r2SCAN with semicore states gives a Ga atom (bonded to 4 O at 1.78 to 1.85 Å) in amorphous gallium zinc oxide with an atomic Ga:Zn ratio of 5:1 (quenched structure 4, no defects) (remark: such values missed their lab check; a learned potential made the glass) a ⁷¹Ga quadrupole coupling constant (C_Q) of -13.8 MHz.
HSE06 ΔSCF on r2SCAN+rVV10 geometries predicts that a C atom (in a molecule with no bond to the surface; bonded to 3 H and C; one of 8 alike) of intact adsorbed Hf(NEt2)4 on hydroxylated α-Al2O3(0001), with 15.3 bridging OH per nm² (coverage 0.73 per nm²) (remark: not checked against measurements) has a core-level C 1s binding-energy shift (relative to C bonded to 3 H and C in gaseous Hf(NEt2)4) of -0.78 eV.
RPBE//rev-vdW-DF2 gives SiH2Cl2(ads) → SiHCl2(ads) + H(ads) on Me-amd-precovered (1.9 nm⁻²) Ni/Si-terminated NiSi(111) (1.54 nm² cell, Me-amd: N,N'-dimethylacetamidinate) (remark: not checked against measurements; an adsorbed state may be short-lived; the layer rearranges into a higher form than its reference, and a lower one may exist; the search may have missed a lower arrangement of the layer) a reaction energy at infinite separation of the adsorbed species of -1.34 eV.
DD-PBE0 on HSE06 geometries predicts that F_O–Ti_Hf in monoclinic HfO2 (space group P21/c) (charge 0, spin 1/2, on the O site with 3 Hf at a mean 2.08 Å, about C1 symmetry, nucleus: Hf with 7 O at 2.04 to 2.25 Å, 3.32 Å from the atom with the most spin) has a Voronoi spin population of the atom of 0.001 electrons.
PBEsol on HSE06 geometries predicts that Ge_Si–Cu_i in alpha-quartz SiO2 (space group P3221) (charge +2, spin 1/2, about C1 symmetry, nucleus: Si with 4 O at 1.57 to 1.69 Å, 2.75 Å from the atom with the most spin) has a Voronoi spin population of the atom of -0.001 electrons.
transition-state theory on RPBE//r2SCAN+rVV10 gives the etch step (*Si)SiH3 + *Ge-H → *Si-*Ge + SiH4(g) (SiH4 leaving, with a neighbour's H; once the site has reacted with 2 H2) on Si0.5Ge0.5(100)-(2×1), with one H on each dimer atom (at the Si that starts bonded to H at 1.48, H at 1.49, H at 1.49 and Si at 2.35 Å, whose 2.35 Å bond breaks, 1.22 nm² cell) (remark: r2SCAN+rVV10 missed its lab check on barriers; a lower path may exist; one random arrangement of the alloy) a log10 rate constant for passage through the transition state (s⁻¹, T = 25 °C) of -14.9, a log10 rate constant for passage through the transition state (s⁻¹, T = 250 °C) of -2.3 and a log10 rate constant for passage through the transition state (s⁻¹, T = 600 °C) of 4.4.
HSE06 ΔSCF on r2SCAN+rVV10 geometries predicts that a surface O atom (bonded to Al, and to Ti of the adsorbate; level with the adsorbate-free surface's top heavy atom) beside the adsorbed product of the step O-H* + Ti(NMe2)4 → O-Ti(NMe2)3* + HNMe2 on OH/H-terminated AlN(10-10) (one OH on each top-layer Al, one H on each top-layer N) (coverage = 1.08/nm2) (remark: its lab check passed, but had no case like this; the surface is metastable, as it has a lower form; the product may have lower forms) has an O 1s binding energy (referenced to the vacuum level of the adsorbate-free surface, calibrated to one measured line) of 534.96 eV.
r2SCAN ΔSCF predicts that Al on La's site next to Ge on La's site in hexagonal La2O3 (space group P-3m1) (charge -1, atom: Ge with 3 O at 1.94 to 1.98 Å, part of the defect) (remark: such values missed their lab check) has a Ge 2p binding energy minus that of germanium substituting for lanthanum in charge state +1 of -1.47 eV, an initial-state Ge 2p binding-energy shift with respect to the Ge_La defect with charge +1 of -1.22 eV and a final-state component of the Ge 2p CLS (vs. Ge_La with q = +1) of -0.25 eV.
rev-vdW-DF2 gives the dissociation of adsorbed HCOOH to adsorbed HCOO and H on Rh(111) with 1.3 preadsorbed acetylacetonate ligands per nm² (1.57 nm² cell, acac: acetylacetonate) (remark: this method missed its lab check on clean surfaces' barriers) a barrier height from the adsorbed reactant to the transition state of 0.42 eV and a reverse reaction barrier with respect to separately adsorbed products of 1.08 eV.
DD-RSH-CAM predicts that interstitial C in 3R-MoS2 (space group R3m) (remark: a lower state may be missing; this method missed its lab check) has an acceptor ionization energy (0/-) of 0.57 eV, a (0/-) charge transition level below the CBM of 0.75 eV, a (-/2-) charge transition level above the VBM of 1.00 eV and a (-/2-) charge transition level below the CBM of 0.32 eV.
r2SCAN+rVV10 predicts that the etch step (*Si)2(*SiH)Si• + NF3(g) → (*Si)2(*SiH)SiF + NF2(g) (the dangling bond taking F from NF3) on Si(100)-(2×1), with one H on each dimer atom (1.18 nm² cell) has a r(Si–F) (newly formed bond, product) of 1.62 Å.
r2SCAN on HSE06 geometries predicts that F on O's site next to Ti on Zr's site in monoclinic ZrO2 (space group P21/c) (charge -1, spin 1, on the O site with 3 Zr at a mean 2.09 Å, about C1 symmetry, nucleus: O with 3 Zr at 2.12 to 2.20 Å and 1 Ti at 2.24 Å, 2.24 Å from the atom with the most spin) has an oxygen-17 quadrupole coupling constant (QCC) of -0.66 MHz and a Voronoi spin population of the atom of 0.034 electrons.
rev-vdW-DF2 predicts that IrCl(CO)3 adsorbed on Ir(111) with a precoverage of 5.8 CO nm⁻² (in-plane cell area 1.03 nm²) (remark: this method missed its lab check on clean surfaces; the layer rearranges into a higher form than its reference, and a lower one may exist) has an adsorbate binding energy (negative = attractive) of -2.47 eV.
HSE gives interstitial C near the SiO2 interfaces with the +c and −c polar faces of 4H-SiC (interface model 3) (3.6 Å into the 4H-SiC from interface 2, the C face, (000-1), of 4H-SiC against SiO2, bonded to 1 C + 3 Si at charge +2, bonded to 1 C + 3 Si at charge -2) (remark: one site in one model) an integrated spin density in charge state 0 of 0.00 μB, a distance from the C atom to its nearest bonded neighbour, C, charge state 0 of 1.393 Å and a net atomic charge on the C atom from IAO population analysis, charge state 0 of -0.81 e.
rev-vdW-DF2//r2SCAN+rVV10 predicts that a neutral Bi atom on Si's site in clean Si(001)-(2×1) whose top two atomic layers are Ge (A = 2.36 nm² per surface cell) (remark: r2SCAN+rVV10 missed its lab check; may include the trapping of the dopant's carrier; the reference's carrier lies at the surface, so it depends on that one's depth) has an energy change on moving the atom from the ninth to the third layer, between dimer rows of -0.57 eV, an E_seg(9→4), inter-row site, negative = favourable of -0.35 eV, an E(layer 4, under a dimer row) − E(layer 9) of -0.27 eV and a segregation energy to the 6th atomic layer from the 9th (negative = energetically favored) of -0.11 eV.
r2SCAN+rVV10 gives SiHMe3 adsorbed on fluorinated rutile SnO2(110), with 4.7 terminal F and 4.7 bridging F per nm² (coverage 0.78 per nm², reacted: split into SiC2H6 (on F) and CH4 (unbound), 1 Si-H and 1 Si-C bonds opened and 1 C-H bond formed) (remark: not checked against measurements; electrons probably enter the slab's conduction band, so it's sensitive to the cell and method; depends on the slab's thickness; other products may be lower) an adsorption energy with surface reaction, referenced to the gas-phase molecule (exothermic negative) of -2.66 eV.
HISS predicts that Ga_Ti in rutile (TiO2) (spin magnetic moments of 1 and 0 μB in charge states 0 and -1, respectively) (remark: depends on the cell's size; such values missed their lab check) has an energy of the effective phonon mode at charge 0, 1D configuration coordinate for the 0/-1 transition of 35 meV, a relaxation energy in charge state -1, from the equilibrium geometry of charge state 0 of 1.59 eV, a S (q = -1, from the q = 0 geometry) of 40, an energy of the effective phonon mode at charge -1, 1D configuration coordinate for the 0/-1 transition of 36 meV and a PL band width W(0 K) for electron capture by the 0 state of 0.58 eV.
HSE06 on r2SCAN geometries gives 3C-SiC (F-43m) with V on 6.25% of the Si sites (3.0×10²¹ cm⁻³) (periodic array of neutral dopants, at the undoped r2SCAN lattice, site symmetry -42m, no spin-orbit coupling) (remark: not checked against measurements; another form is close in energy, and other methods may prefer it; one dopant per cell can't show mixed charge states) a free carriers per dopant in the host bands of 0.00.
LAK on r2SCAN geometries predicts that a Ga atom (bonded to 4 O; 2.87 Å from the defect) at an O vacancy with one H 2.9 Å away (charge -1; as H on metal; the missing O was bonded to 2 In, 1 Ga and 1 Zn; the metals nearest to the vacant site are Ga at 1.6 Å, In at 1.9 Å, Zn at 2.3 Å, In at 2.3 Å and Zn at 3.0 Å) in non-crystalline In–Ga–Zn oxide with [In]:[Ga]:[Zn] = 2:1:1 (remark: such values missed their lab check; a learned potential made the glass; it may ionize in a larger cell; metals trap two of the electrons, and in HSE06 such forms are almost never as stable as charge +1; the sign means little, as η is near 1) has a ⁷¹Ga quadrupole coupling constant (C_Q) of -15.6 MHz.
HSE predicts that C_O–V_O in beta-Ga2O3 (space group C2/m) (charge -1, spin 1/2, on the O site with 3 Ga at a mean 1.91 Å and the O site with 4 Ga at a mean 2.01 Å, about Cs symmetry, nucleus: C with 4 Ga at 1.93 to 1.96 Å, part of the defect, 4.1 Å from the atom with the most spin) (remark: this charge is never the stable one) has a principal ¹³C hyperfine coupling constant of smallest magnitude of 27.9 MHz, a middle principal component of the carbon-13 HFC tensor (ordered by magnitude) of 28.1 MHz, a ¹³C hyperfine principal value Azz (largest in magnitude) of 43.1 MHz and a core spin-polarisation contribution to the ¹³C Fermi contact term of -4.93 MHz.
LAK on r2SCAN geometries predicts that an O atom (neighbours In at 2.19 Å (which has 6 O), In at 2.20 Å (5 O), In at 2.25 Å (6 O), In at 2.30 Å (6 O); 2.02 Å from the defect) at an O vacancy (charge +2; the missing O was bonded to 2 In and 2 Ga; nearest metals Ga at 2.3 Å, Ga at 2.3 Å, In at 2.4 Å, In at 2.4 Å and In at 3.6 Å) in amorphous In-Ga oxide (In:Ga = 2:1) (remark: such values missed their lab check; a learned potential made the glass) has a ¹⁷O QCC (C_Q) of 3.21 MHz and an electric-field-gradient (EFG) asymmetry η of 0.83.
LAK on r2SCAN geometries predicts that an O atom (bonded to 4 In at 2.08 to 2.28 Å) in amorphous indium zinc oxide with an atomic In:Zn ratio of 2:1 (quenched structure 3, no defects) (remark: such values missed their lab check; a learned potential made the glass) has a ¹⁷O QCC (C_Q) of -1.50 MHz.
HSE predicts that Ge_P in ZB InP (defect charge 0, electron spin 1/2, point symmetry ~C1) (remark: sensitive to the k-mesh) has a net spin magnetization summed over all Ge sites of 0.32 electrons, a net spin magnetization summed over all In sites of 0.18 electrons and a net spin magnetization summed over all P sites of 0.50 electrons.
ωB97M-V/C-PCM//B3LYP-D4 gives Ta–O bond cleavage in TaO(OH)2-OTaO(OH)2 (a cluster model of Ta2O5) by H3PO4 in aqueous solution (6 extra explicit H2O, [etchant] = 1 M, incoming ligand coordinates to the metal first) (remark: this method missed its lab check; the metal has fewer neighbors than in many solids, so may react far more easily than its film; the metal may hold too few waters; ωB97M-V's barriers on metals are below measured ones; forms with a further bridge, which can be much lower, were left out) a largest free energy barrier at 25 °C measured from the reactants or any preceding minimum of 79.1 kJ mol⁻¹ and a log₁₀(k_TST/s⁻¹) per bond (25 °C, [etchant] = 1 M) of -1.1.
r2SCAN+rVV10 gives polar orthorhombic (Pca21) HfO2 with Y on 9.38% of the cation sites and V on 9.38% of the cation sites (stress-free, one quasi-random Hf26Y3V3O64 cell) (remark: not checked against measurements; the cell is held, and may deform if free) a tr(ε∞)/3 of 4.96.
ωB97M-V/SMD//B3LYP-D4 gives aqueous Si-N bond rupture in the Si(OSiH3)2(NH2)-NHSiH3 cluster model of Si oxynitride with H2PO4⁻ as the etching species (extra explicit waters: 3, etchant: 1 M, mechanism: associative) (remark: this method missed its lab check) a Gibbs energy change ΔG for forming the prereaction complex from the separated reactants at 25 °C of 16.9 kJ mol⁻¹, a relative free energy ΔG of the adduct IM1 at 25 °C (separated reactants taken as zero) of -17.1 kJ mol⁻¹, a TS2 free energy referenced to the free reactants (H-transfer step, T = 25 °C) of 21.8 kJ mol⁻¹, a ΔG of the second intermediate vs. separated reactants (adduct, 25 °C) of 7.7 kJ mol⁻¹, a G_rel of the 3rd TS (Si-N bond-breaking step, T = 25 °C, zero at isolated reactants) of 27.0 kJ mol⁻¹ and a G(product complex) − G(separated reactants) at 25 °C of -52.9 kJ mol⁻¹.
r2SCAN-D4//ωB97X-D3(BJ) gives the reactant complex (RC) of the protolysis ScBr3(g) + CH3SH(g) → Sc(CH3S)Br2(g) + HBr(g) (singlet spin state) (remark: not checked against measurements) an enthalpy minus the summed enthalpies of the isolated reactants, all at 298 K of -114.2 kJ mol⁻¹.
rev-vdW-DF2 predicts that an ordered monolayer of the alcohol C10H5F17O (R-OH → RO* + ½ H2, R = 1H,1H,2H,2H-perfluorodecyl) on bare Ni(111) (2.75 molecules per nm², 1 per cell) (remark: not checked against measurements; uncertain by about 0.2 μB) has a change in spin moment of the ferromagnetic slab upon adsorption of 0.1 μB per molecule.
rev-vdW-DF2 gives the step RuCl4* + H* → RuCl3* + HCl* on Al-terminated RuAl(100) at a pre-existing H coverage of 16.7 per nm² (in-plane cell area 1.07 nm²) (remark: this method missed its lab check on clean surfaces' barriers; the barrier may be too high, as the path starts above the reactants' lowest state; the layer rearranges into a higher form than its reference, and a lower one may exist; only an estimate, as no saddle converged; the clean surface's value is doubtful; further bonds break past the saddle) an ETS(covered) − ETS(clean), both relative to the gas phase of 1.03 eV.
HSE gives C_N–O_N in hexagonal BN (lattice parameters fixed at measured values, defect charge +1, total spin 1/2, approximate point group Cs) a net spin magnetization summed over all B sites of 0.14 electrons, a net spin magnetization summed over all C sites of 0.60 electrons, a net spin magnetization summed over all N sites of 0.26 electrons and a net spin magnetization summed over all O sites of 0.01 electrons.
r2SCAN+rVV10 on rescaled rev-vdW-DF2 geometries gives Sc-terminated ScSi(010) with one Sc atom in the surface plane replaced by N (lattice constants c < a < b, N shifts off the site in the relaxed structure) (remark: the same calculation in rev-vdW-DF2 missed its lab check on pure metals; metastable, as the impurity lies lower away from the site) a ΔE for host + NH3(g) → host with N in place of one Sc + 3/2 H2(g) + Sc(s) of 2.43 eV.
r2SCAN+rVV10 gives an O atom (bonded to C and Hf, and to Mo of the surface; one of 3 alike) of intact adsorbed Hf(OiPr)4 on pristine molybdenum (110) substrate (coverage = 0.65/nm2) a d(O–C) of 1.43 Å, a d(O–Hf) of 2.12 Å, an O(adsorbate)-Mo(surface) bond distance of 2.19 Å and a z coordinate relative to the highest non-hydrogen atom of the slab without adsorbate of 2.3 Å.